Calculated properties

| compound | space group | theory | remark | calculated electronic band gap [eV] |
|---|---|---|---|---|
| NaAcOTe | P4/nmm, no. 129 | DD-RSH-CAM with spin-orbit coupling | - | 3.37 |
| K40BiCu7O16Se8 | Fmm2, no. 42 | HSEsol | - | 1.74 |
| Al4Si33C36 | P1, no. 1 | r2SCANh | - | 2.97 |
| RbHoO2 | R-3m, no. 166 | DFT-HSE06 | 4f levels left out | 5.10 |
| La2OTe2 | Ibam | DFT-r2SCAN | - | 0.63 |
| parakeldyshite (Na2ZrSi2O7) | P-1, no. 2 | DFT-HSE06 | - | 6.51 |
| Co4Be5Ge | R-3m, no. 166 | DFT-r2SCAN | - | 0.00 |
| Y2Se3 | R-3m, no. 166 | an optimally tuned hybrid with spin-orbit coupling | - | 2.96 |